First-principles data

LiPdH [P4/mmm] by RPBE => lattice constant a 2.820 Å, lattice constant c 4.021 Å
formation of neutral [Ru(NO3)(OH)(H2O)4] and H⁺ from the [Ru(NO3)(H2O)5]⁺ cation in water, ligand, in any protonation state: nitrate by ωB97M-V/SMD//B3LYP-D4 with 12 explicit outer waters plus a DLPNO-CCSD(T) correction found without them (remark: the same calculation in ωB97M-V/SMD missed its lab check; the method's mean absolute error on like measurements is 1.9 log units) => pKa at 25 °C 9.9
combined attack of HF and H3O⁺ on Si(OH)2F-OH with Si–O bond breaking in aqueous medium, associative reaction path, 1 M etchant as a preformed complex, 3 added explicit waters by ωB97M-V/C-PCM//B3LYP-D4 (remark: this method missed its lab check; in ωB97M-V/SMD it lies below a neighboring minimum, so is no barrier from that side) => Gibbs energy of the second transition state relative to the separated reactants (H transfer, 25 °C) 31.2 kJ/mol
α-quartz GeO2 [P3121], H on O's site by DD-RSH-CAM (remark: a charge may not be stable; the host's gap may be too wide; this method missed its lab check) => transition level above valence band (+1/0) 6.51 eV, transition level below conduction band (+1/0) 2.15 eV, transition level above valence band (0/-1) 6.65 eV, transition level below conduction band (0/-1) 2.00 eV
homogeneous gas reaction Hf(CH3O)4 + H → Hf(CH3O)3(HCHO) + H2 (abstraction by H) by ωB97M-V//ωB97X-D3(BJ) (remark: this method missed its lab check on transition metals' reaction enthalpies) => reaction enthalpy at 298 K -38.9 kJ/mol, Gibbs energy of reaction at 100 °C and 1 bar -59.1 kJ/mol, Gibbs energy of reaction at 200 °C and 1 bar -65.0 kJ/mol, Gibbs energy of reaction at 300 °C and 1 bar -71.1 kJ/mol, Gibbs energy of reaction at 400 °C and 1 bar -77.4 kJ/mol
gas-phase electron-impact dissociative ionization e + RuO3F2 → RuO3F⁺ + F + 2e by PBE0-D3(BJ)//ωB97X-D3(BJ) (remark: not checked against measurements; the double hybrid and the other functionals disagree) => thermochemical threshold energy at 0 K 12.16 eV
bare (100) face of TiN, surface Ti atom (bonded to 5 N, and to Si of the adsorbate; level with the adsorbate-free surface's top heavy atom) beside intact adsorbed SiH2I2, adsorbed at a surface density of 0.86 × 10¹⁴ per cm² by r2SCAN+rVV10 (remark: partly dissociated, with a bond stretched by over 18%) => shortest bond length Ti-N 2.12 Å, longest bond length Ti-N 2.14 Å, bond length Ti-Si (to the adsorbate) 2.66 Å
gas-phase reaction SiF(CH3)3 → C2H6 + SiFCH3 by optB88-vdW//PBE0-D3(BJ) (remark: not checked against measurements) => reaction enthalpy at 298 K 234.9 kJ/mol
gas-phase dissociative ionization e⁻ + AlMe2(iBu) → AlMe(iBu) + CH3⁺ + 2 e⁻ by ωB97M-V//ωB97X-D3(BJ) (remark: not checked against measurements) => thermochemical threshold energy at 0 K 13.38 eV
H/Si(100)-(2×1) (1 ML, one H per dimer atom), Si atom (in C4H12NSi; bonded to 2 H and N, and to Si of the surface) of the adsorbed product of the step Si-H* + SiH2(NEt2)2 → Si-SiH2(NEt2)* + HNEt2, adsorbed at a surface density of 0.85 × 10¹⁴ per cm² by HSE06 ΔSCF on r2SCAN+rVV10 geometries (remark: its lab check passed, but had no case like this; the product may have lower forms) => core-level Si 2p3/2 binding energy (from the vacuum level of the adsorbate-free surface, calibrated to one measured line) 104.94 eV, core-level Si 2p3/2 binding-energy shift (relative to the substrate's own line) 1.03 eV
SiO2 on diamond(111), C atom (bonded to 4 C at 1.54 Å; 4.8 Å into the diamond from the interface) in a stack by PBEsol ΔSCF on HSE06 geometries (remark: atoms' shifts narrowly missed their lab check; one small model of the interface) => core-level C 1s binding-energy shift (relative to the mean line inside the diamond) 0.00 eV, initial-state part of the C 1s shift (relative to the mean line inside the diamond) 0.00 eV, final-state (screening) part of the C 1s shift (relative to the mean line inside the diamond) 0.00 eV
polar orthorhombic (Pca21) Hf0.5Zr0.5O2 with Mg on 3.12% of the cation sites and compensating vacancies on 1.56% of the O sites, (111) film, +1% biaxial strain, one Zr16Hf15MgO63 SQS by r²SCAN (remark: not checked against measurements) => lattice constant a 5.284 Å, lattice constant b 5.075 Å, lattice constant c 5.102 Å
the gas-phase dissociative electron attachment e⁻ + Si(OMe)2(OtBu) → Si(OMe)(OtBu) + OCH3⁻ by B2GP-PLYP-D3(BJ)//ωB97X-D3(BJ) (remark: not checked against measurements) => thermochemical threshold energy at 0 K 1.38 eV
Ru(C7H4O3)(H2O)4⁺ (aq), octahedral, doublet, ligand bound by 1 carboxyl O and 1 phenolic O; ligand, in any protonation state: salicylate by ωB97M-V/SMD//B3LYP-D4 with no outer waters => intrinsic atomic orbital charge on Ru 1.35 e, intrinsic atomic orbital charge on the salicylate ligand -1.17 e, mean intrinsic atomic orbital charge per water ligand 0.20 e, intrinsic atomic orbital charge on the most positive H 0.446 e, spin population on Ru 0.86
aluminium nitride (AlN), Zn at an interstitial site (Zn_i), at the energy minimum of the migration path by r²SCAN (remark: a rival form or path lies close; not checked against measurements) => lowest principal value of the elastic dipole (positive if it expands the crystal) (charge +2, Fermi level at the valence band top) 7.8 eV, middle principal value of the elastic dipole (positive if it expands the crystal) (charge +2, Fermi level at the valence band top) 10.1 eV, highest principal value of the elastic dipole (positive if it expands the crystal) (charge +2, Fermi level at the valence band top) 27.4 eV
AlMe2Cl adsorbed on hydroxylated anatase TiO2(001), with 4.7 terminal OH per nm², molecularly adsorbed at 0.78 per nm² by r2SCAN+rVV10 (remark: the real surface's reconstruction is left out; at best metastable, as a reacted form is lower in r2SCAN+rVV10) => shortest bond from adsorbate Al to surface O 1.88 Å, shortest hydrogen bond (O-H···Cl, from the surface's H to the acceptor) 2.16 Å, largest change in Al-Cl bond length on adsorption 0.084 Å, largest change in Al-C bond length on adsorption 0.027 Å
gaseous SbEtCl2⁻, doublet, anion of: dichloro(ethyl)antimony by ωB97X-D3(BJ) => Sb-C distance (center to ligand) 2.152 Å, Sb-Cl distance (center to ligand) 2.613 Å, C-Sb-Cl angle 85 degrees, Cl-Sb-Cl angle 168 degrees
α-cristobalite SiO2(101) with 4.9 single silanols per nm², reaction O-AlMe2* + H2O + H2O → O-AlMe(OH)* + CH4 + H2O (co-reactant's ligand exchange; following O-H* + AlMe3 → O-AlMe2* + CH4; the grafted Al is bonded to one O and one OH of the surface), 1.63 nm² cell by RPBE//r2SCAN+rVV10 (remark: r2SCAN+rVV10 missed its lab check on barriers; other bonds change too) => activation barrier (from the adsorbed state) 0.35 eV
clean C54-TiSi2(001), reaction HfCl4 → HfCl3* + Cl*, 1.57 nm² periodic slab, gas held at 10 Pa by transition-state theory on rev-vdW-DF2//r2SCAN+rVV10 (remark: this method missed its lab check on sticking probabilities; an unconfirmed saddle; other bonds change too; the product can fall back, so it assumes a further step that takes 1 s; the product is barely a minimum; the saddle may be that of another motion; the slab has a lower form; with estimated vibrations) => log10 of the net rate per site in s⁻¹, ignoring competing reactions (150 °C) -0.4, log10 of the net rate per site in s⁻¹, ignoring competing reactions (250 °C) -0.3, log10 of the net rate per site in s⁻¹, ignoring competing reactions (350 °C) -0.1, log10 of the net rate per site in s⁻¹, ignoring competing reactions (450 °C) -0.1
wurtzite AlN co-doped with Mg (16.7% of cation sites) and Ti (16.7% of cation sites), (0001) film, +1% biaxial strain, one Al32Mg8Ti8N48 SQS by HSE06 on r2SCAN+rVV10 geometries (remark: this method missed its lab check) => calculated band gap (counting any defect levels) 2.75 eV
gas-phase reaction Ag(hfac)(PEt3) → Ag(hfac) + PEt3, hfac: hexafluoroacetylacetonato by a collision-limit estimate on PBE0-D3(BJ) (remark: not checked against measurements) => log10 of an upper bound on the high-pressure rate constant in s⁻¹ (200 °C) -2.3, log10 of an upper bound on the high-pressure rate constant in s⁻¹ (300 °C) 1.4, log10 of an upper bound on the high-pressure rate constant in s⁻¹ (400 °C) 4.1
elementary step HCN* + * → CN* + H* on Co(0001) by RPBE//rev-vdW-DF2 (remark: not checked against measurements) => reaction energy (each species adsorbed separately) 0.04 eV
splitting of surface-bound Al(CH3) into one aluminum adatom and adsorbed CH3 on the (111) face of copper by optB88-vdW//rev-vdW-DF2 (remark: the same calculation in rev-vdW-DF2 missed its lab check) => activation barrier from the adsorbed reactant 1.49 eV
dissociation of gaseous WCl5(OH)⁻ into WCl5⁻ and OH by ωB97M-V//ωB97X-D3(BJ) (remark: not checked against measurements; far from the other functionals) => dissociation energy at 0 K 3.31 eV